Compound; Case; Functional; Remark; Result
AlN(0001), with three F for every four top Al atoms; "C atom (bonded to 3 H and In; C-In 2.14 Å) of intact adsorbed InMe3, coverage 1.00 per nm²"; r2SCAN ΔSCF on r2SCAN+rVV10 geometries; "its lab check passed, but had no case like this; the slab has an unscreened polarization field; partly dissociated, with a bond stretched by over 18%; the slab's own field lowers the top's lines by roughly 0.55 eV against the substrate's; at best metastable, as a reacted form is lower; a bond of the surface opens"; core-level C 1s binding energy (from the vacuum level of the adsorbate-free surface, calibrated to one measured line) 290.80 eV
otherwise H-covered 4H-SiC(0001); reaction F* + H* → HF(g) (recombinative desorption) at two neighbouring top atoms (Si-F and Si-H), 0.98 nm² cell; HSE06-D3(BJ)//r2SCAN+rVV10; not checked against measurements; reaction energy (to the separated products) 4.54 eV
a-In-Zn-O (cation ratio In:Zn = 5:1); O atom (bonded to 4 In at 2.17 to 2.29 Å), pristine structure from quench run 4; r2SCAN meta-GGA; "such values missed their lab check; a learned potential made the glass"; "quadrupole coupling C_Q of ¹⁷O 2.66 MHz; field-gradient asymmetry η 0.25"
amorphous In-Ga-Zn oxide (In:Ga:Zn = 2:1:1); hydroxyl's O at interstitial H (charge +1); HSE06 ΔSCF on r2SCAN geometries; "a learned potential made the glass; without the cell's charged background, about 0.2 eV higher per unit of positive charge; some sites aren't minima in HSE06; some sites include a lasting rearrangement of the glass"; "core-level O 1s binding-energy shift (relative to its element's mean in the defect-free film, mean over 33 sites) 1.63 eV; core-level O 1s binding-energy shift (relative to its element's mean in the defect-free film, lowest of 33 sites) 0.71 eV; core-level O 1s binding-energy shift (relative to its element's mean in the defect-free film, highest of 33 sites) 2.37 eV; core-level O 1s binding-energy shift (relative to its element's mean in the defect-free film, mean over the 7 sites where it's bonded to 2 In and 1 Zn) 1.51 eV; core-level O 1s binding-energy shift (relative to its element's mean in the defect-free film, mean over the 8 sites where it's bonded to 3 In) 1.72 eV"
bare (111)-oriented copper surface; Ge atom (bonded to 2 Cl, and to 3 Cu of the surface) of intact adsorbed GeCl2, adsorbate coverage of 1.14 per nm²; PBEsol ΔSCF on r2SCAN+rVV10 geometries; "not checked against measurements; a 3p hole stands in for the 3d one; at best metastable, as a reacted form is lower"; core-level Ge 3d5/2 binding-energy shift (relative to Ge bonded to 2 Cl in gaseous GeCl2, after adding the adsorbate-free surface's work function) -3.70 eV
SiF4 adsorbate on a clean GaN(10-10) substrate; non-dissociative adsorption, θ = 1.01 nm⁻²; r2SCAN+rVV10; partly dissociated, with a bond stretched by over 18%; "deformation energy of the surface 0.61 eV; deformation energy of the adsorbate 4.26 eV; interaction energy of the deformed adsorbate and surface -7.29 eV; nonlocal dispersion term of the adsorption energy -0.31 eV; zero-point energy change on adsorption 0.01 eV; highest harmonic wavenumber of the adsorbate 1004 cm-1"
θ-aluminum(III) oxide; substitutional gallium impurity at the aluminum site paired with a substitutional magnesium impurity at the aluminum site, charge 0, spin 1/2, on the Al site with 4 O at a mean 1.77 Å and the Al site with 6 O at a mean 1.93 Å, about C1 symmetry, nucleus: Al with 6 O at 1.87 to 1.97 Å, 1.97 Å from the atom with the most spin; HSE06 hybrid DFT; HSE06, which gave the structure, may spread the hole too far; "quadrupole coupling eQVzz/h of ²⁷Al 5.25 MHz; field-gradient asymmetry η 0.57; net spin on the atom (in its Voronoi cell) -0.006 electrons; net s spin on the atom (in its PAW sphere) -0.002 electrons; net p spin on the atom (in its PAW sphere) -0.003 electrons; net d spin on the atom (in its PAW sphere) -0.002 electrons"
sinoite (disilicon dinitride oxide); substitutional scandium impurity at the silicon site, charge +1, spin 1, about C1 symmetry, nucleus: N with 2 Si at 1.75 to 1.76 Å and 1 Sc at 2.17 Å, with the most spin; HSE06 hybrid DFT; -; net p spin on the atom (in its PAW sphere) 0.512 electrons